Calculated properties

C on O's site with added H near the interface of amorphous Al2O3 on bixbyite In2O3(001), 2.5 Å into the bixbyite In2O3 from interface 1 by r2SCAN (remark: one site in one model; one charge is only metastable; the passivant doesn't stay bonded at the defect; includes a wider rearrangement of the stack; its depth differs with its charge; the same calculation in HSE06 missed its lab check) -> transition level above valence band of bixbyite In2O3 (+5/+4) 1.99 eV, transition level above valence band of bixbyite In2O3 (+3/+2) 2.99 eV, transition level above valence band of bixbyite In2O3 (+3/-1) 2.01 eV